Calculated properties

Q: What does HSE06 hybrid DFT give for tetragonal ZnCd3Te4 (space group I-42m)?
A: The computed Eg (direct) is 1.620 eV.

Q: What does N12 give for cubic SnInAu (space group F-43m)?
A: The electronic DOS in a window of about ±0.2 eV centered on the Fermi energy is 0.364 states/eV per atom and the mean carrier speed at the Fermi energy is 10.72 10⁵ m/s.